Calculated properties

At the r2SCAN+rVV10//rev-vdW-DF2 level, the reaction CH3OH* → CH3O* + H* on Mo(321) precovered with 1.2 PhEt per nm² (1.67 nm² cell, PhEt: ethylbenzene) (remark: the same calculation in rev-vdW-DF2 missed its lab check on clean surfaces' barriers; any barrier to entering the layer is left out) shows an energy of the transition state relative to the gas-phase reactant of -0.74 eV.

At the r2SCAN+rVV10//rev-vdW-DF2 level, the reaction Ir(C2H4)2(Cp)* → Ir(C2H4)2* + (Cp)* on Ir(111) precovered with 5.0 O per nm² (1.61 nm² cell) (remark: the same calculation in rev-vdW-DF2 missed its lab check on clean surfaces' barriers; any barrier to entering the layer is left out; the saddle is mainly another motion than the bond's breaking) shows an energy of the transition state relative to the gas-phase reactant of -0.40 eV.

At the rev-vdW-DF2 level, HCOOH* → COOH* + H* on Ru(0001) precovered with 1.3 hfac nm⁻² (1.59 nm² cell, hfac: hexafluoroacetylacetonate) (remark: this method missed its lab check on clean surfaces' barriers; any barrier to entering the layer is left out) shows an energy of the transition state relative to the gas-phase reactant of -0.73 eV.

According to rev-vdW-DF2, the MoF$_{6}$* → MoF$_{5}$* + F* step on Si-terminated t-MoSi$_{2}$(112) at a N(CH$_{3}$)$_{2}$ precoverage of 3.2 nm⁻² (1.24 nm² cell) (remark: this method missed its lab check on clean surfaces' barriers; any barrier to entering the layer is left out; the saddle is mainly another motion than the bond's breaking) has an energy of the transition state relative to the gas-phase reactant of -2.02 eV.